[DFT-HSE06] Si, Pt substitutional neighboring a C interstitial, net spin moment: 1 μB for charge +1, 0 μB for charge 0, metastable defect configuration for charge 0 (remark: the same atoms are lower as another defect; a lower electronic state was found; such barriers missed their lab check, and real ones can be far lower): non-radiative electron-capture barrier by Marcus theory, starting from charge state +1 = 1.16 eV, classical hole capture barrier at charge 0 from the configuration coordinate diagram = 0.31 eV, Marcus hole-capture barrier, q = 0 = 0.30 eV